DFT results

At the DFT (r2SCAN) level, Sr3Cu4Al4 (I-43m) shows a plasma energy of 2.67 eV, a √⟨v_F²⟩ of 2.33 ×10⁵ m/s and a bulk resistivity × electron mean free path of 17.5 ×10⁻¹⁶ Ω m².
At the DFT (r2SCAN) level, CaGaSn (P3m1) shows a plasma energy of 3.90 eV, a √⟨v_F²⟩ of 6.67 ×10⁵ m/s, a bulk resistivity × electron mean free path of 22.5 ×10⁻¹⁶ Ω m², a lowest free-carrier plasma energy of 3.65 eV, a maximum plasma energy ħω_p of 4.36 eV and a resistivity scaling figure of merit ρλ for the best axis of 17.6 ×10⁻¹⁶ Ω m².
According to DFT (r2SCAN), Zr6Fe2Ga (#71) has a plasma energy of 1.91 eV, a √⟨v_F²⟩ of 1.78 ×10⁵ m/s, a bulk resistivity × electron mean free path of 25.9 ×10⁻¹⁶ Ω m², a lowest free-carrier plasma energy of 1.84 eV, a maximum plasma energy ħω_p of 1.97 eV and a resistivity scaling figure of merit ρλ for the best axis of 23.9 ×10⁻¹⁶ Ω m².
At the r2SCAN+rVV10 level, Ag3Ge4Te8 (#12) shows a plasma energy of 3.81 eV, a √⟨v_F²⟩ of 5.44 ×10⁵ m/s, a bulk resistivity × electron mean free path of 19.9 ×10⁻¹⁶ Ω m², a lowest free-carrier plasma energy of 3.60 eV, a maximum plasma energy ħω_p of 4.03 eV and a resistivity scaling figure of merit ρλ for the best axis of 18.7 ×10⁻¹⁶ Ω m².
At the DFT (r2SCAN) level, YPd4Au (F-43m) shows a plasma energy of 4.73 eV, a √⟨v_F²⟩ of 5.52 ×10⁵ m/s and a bulk resistivity × electron mean free path of 12.2 ×10⁻¹⁶ Ω m².
According to DFT (r2SCAN), PtAg2Au (#12) has a plasma energy of 6.74 eV, a √⟨v_F²⟩ of 9.23 ×10⁵ m/s, a bulk resistivity × electron mean free path of 10.4 ×10⁻¹⁶ Ω m², a lowest free-carrier plasma energy of 6.50 eV, a maximum plasma energy ħω_p of 7.12 eV and a resistivity scaling figure of merit ρλ for the best axis of 8.39 ×10⁻¹⁶ Ω m².
According to DFT (r2SCAN), SrNiAl9 (#194) has a plasma energy of 4.46 eV, a √⟨v_F²⟩ of 7.16 ×10⁵ m/s, a bulk resistivity × electron mean free path of 18.5 ×10⁻¹⁶ Ω m², a lowest free-carrier plasma energy of 4.35 eV, a maximum plasma energy ħω_p of 4.66 eV and a resistivity scaling figure of merit ρλ for the best axis of 17.7 ×10⁻¹⁶ Ω m².
According to DFT (r2SCAN), Ba3Pt4Al4 (#63) has a plasma energy of 2.59 eV, a √⟨v_F²⟩ of 3.63 ×10⁵ m/s, a bulk resistivity × electron mean free path of 28.8 ×10⁻¹⁶ Ω m², a lowest free-carrier plasma energy of 2.25 eV, a maximum plasma energy ħω_p of 2.83 eV and a resistivity scaling figure of merit ρλ for the best axis of 25.1 ×10⁻¹⁶ Ω m².
According to DFT (r2SCAN), Sc2Pd5Pt (#55) has a plasma energy of 4.34 eV, a √⟨v_F²⟩ of 4.20 ×10⁵ m/s, a bulk resistivity × electron mean free path of 12.6 ×10⁻¹⁶ Ω m², a lowest free-carrier plasma energy of 4.02 eV, a maximum plasma energy ħω_p of 4.55 eV and a resistivity scaling figure of merit ρλ for the best axis of 11.7 ×10⁻¹⁶ Ω m².
According to DFT (r2SCAN), Ca3Au7Ga4 (C2/m) has a plasma energy of 4.28 eV, a √⟨v_F²⟩ of 6.27 ×10⁵ m/s, a bulk resistivity × electron mean free path of 18.0 ×10⁻¹⁶ Ω m², a lowest free-carrier plasma energy of 3.90 eV, a maximum plasma energy ħω_p of 4.86 eV and a resistivity scaling figure of merit ρλ for the best axis of 14.4 ×10⁻¹⁶ Ω m².
According to DFT (r2SCAN), Pd14PtTe (Amm2) has a plasma energy of 2.87 eV, a √⟨v_F²⟩ of 1.91 ×10⁵ m/s, a bulk resistivity × electron mean free path of 13.6 ×10⁻¹⁶ Ω m², a lowest free-carrier plasma energy of 2.14 eV, a maximum plasma energy ħω_p of 3.21 eV and a resistivity scaling figure of merit ρλ for the best axis of 11.1 ×10⁻¹⁶ Ω m².
According to DFT (r2SCAN), La2Rh3Ga2 (#63) has a plasma energy of 2.74 eV, a √⟨v_F²⟩ of 3.57 ×10⁵ m/s, a bulk resistivity × electron mean free path of 24.7 ×10⁻¹⁶ Ω m², a lowest free-carrier plasma energy of 1.84 eV, a maximum plasma energy ħω_p of 3.16 eV and a resistivity scaling figure of merit ρλ for the best axis of 19.5 ×10⁻¹⁶ Ω m².
According to DFT (r2SCAN), Y2CoSn4 (#38) has a plasma energy of 2.92 eV, a √⟨v_F²⟩ of 3.73 ×10⁵ m/s, a bulk resistivity × electron mean free path of 23.1 ×10⁻¹⁶ Ω m², a lowest free-carrier plasma energy of 1.95 eV, a maximum plasma energy ħω_p of 3.39 eV and a resistivity scaling figure of merit ρλ for the best axis of 17.3 ×10⁻¹⁶ Ω m².
According to DFT (r2SCAN), La3Pt5Si (#74) has a plasma energy of 2.53 eV, a √⟨v_F²⟩ of 3.23 ×10⁵ m/s, a bulk resistivity × electron mean free path of 27.8 ×10⁻¹⁶ Ω m², a lowest free-carrier plasma energy of 2.20 eV, a maximum plasma energy ħω_p of 2.97 eV and a resistivity scaling figure of merit ρλ for the best axis of 22.5 ×10⁻¹⁶ Ω m².
According to DFT (r2SCAN), TiZn3Ga3 (#166) has a plasma energy of 4.98 eV, a √⟨v_F²⟩ of 7.20 ×10⁵ m/s, a bulk resistivity × electron mean free path of 16.6 ×10⁻¹⁶ Ω m², a lowest free-carrier plasma energy of 4.51 eV, a maximum plasma energy ħω_p of 5.20 eV and a resistivity scaling figure of merit ρλ for the best axis of 16.2 ×10⁻¹⁶ Ω m².
According to DFT (r2SCAN), TiNbMn2 (#225) has a plasma energy of 5.52 eV, a √⟨v_F²⟩ of 5.87 ×10⁵ m/s, a bulk resistivity × electron mean free path of 10.1 ×10⁻¹⁶ Ω m² and a spin polarization of the current of -27 %.
At the DFT (r2SCAN) level, Sr2TiIrO6 (Fm-3m) shows a plasma energy of 2.38 eV, a √⟨v_F²⟩ of 3.21 ×10⁵ m/s, a bulk resistivity × electron mean free path of 28.8 ×10⁻¹⁶ Ω m² and a spin polarization of the current of -100 %.
According to DFT (r2SCAN), HfZr7 (#71) has a plasma energy of 2.79 eV, a √⟨v_F²⟩ of 2.56 ×10⁵ m/s, a bulk resistivity × electron mean free path of 17.6 ×10⁻¹⁶ Ω m², a lowest free-carrier plasma energy of 2.65 eV, a maximum plasma energy ħω_p of 2.89 eV and a resistivity scaling figure of merit ρλ for the best axis of 16.7 ×10⁻¹⁶ Ω m².
At the DFT (r2SCAN) level, HfAuZn (#189) shows a plasma energy of 2.93 eV, a √⟨v_F²⟩ of 5.01 ×10⁵ m/s, a bulk resistivity × electron mean free path of 29.0 ×10⁻¹⁶ Ω m², a lowest free-carrier plasma energy of 0.56 eV, a maximum plasma energy ħω_p of 5.01 eV and a resistivity scaling figure of merit ρλ for the best axis of 9.91 ×10⁻¹⁶ Ω m².
According to DFT (r2SCAN), V2CrPd6 (#69) has a plasma energy of 3.34 eV, a √⟨v_F²⟩ of 3.20 ×10⁵ m/s, a bulk resistivity × electron mean free path of 16.5 ×10⁻¹⁶ Ω m², a lowest free-carrier plasma energy of 1.87 eV, a maximum plasma energy ħω_p of 4.06 eV and a resistivity scaling figure of merit ρλ for the best axis of 11.6 ×10⁻¹⁶ Ω m².
According to r2SCAN+rVV10, TiAsSe4 (#12) has a plasma energy of 2.87 eV, a √⟨v_F²⟩ of 3.92 ×10⁵ m/s, a bulk resistivity × electron mean free path of 26.1 ×10⁻¹⁶ Ω m², a lowest free-carrier plasma energy of 1.40 eV, a maximum plasma energy ħω_p of 3.93 eV and a resistivity scaling figure of merit ρλ for the best axis of 13.9 ×10⁻¹⁶ Ω m².
According to DFT (r2SCAN), Rh2Al9 (#14) has a plasma energy of 3.40 eV, a √⟨v_F²⟩ of 5.66 ×10⁵ m/s, a bulk resistivity × electron mean free path of 26.3 ×10⁻¹⁶ Ω m², a lowest free-carrier plasma energy of 2.66 eV, a maximum plasma energy ħω_p of 4.06 eV and a resistivity scaling figure of merit ρλ for the best axis of 19.7 ×10⁻¹⁶ Ω m².
At the DFT (r2SCAN) level, Pd4Cu3As (#139) shows a plasma energy of 5.10 eV, a √⟨v_F²⟩ of 6.28 ×10⁵ m/s, a bulk resistivity × electron mean free path of 12.3 ×10⁻¹⁶ Ω m², a lowest free-carrier plasma energy of 4.45 eV, a maximum plasma energy ħω_p of 5.40 eV and a resistivity scaling figure of merit ρλ for the best axis of 10.9 ×10⁻¹⁶ Ω m².
At the DFT (r2SCAN) level, Y3Pd2Au (Cmmm) shows a plasma energy of 5.64 eV, a √⟨v_F²⟩ of 6.59 ×10⁵ m/s, a bulk resistivity × electron mean free path of 10.7 ×10⁻¹⁶ Ω m², a lowest free-carrier plasma energy of 5.39 eV, a maximum plasma energy ħω_p of 5.95 eV and a resistivity scaling figure of merit ρλ for the best axis of 9.74 ×10⁻¹⁶ Ω m².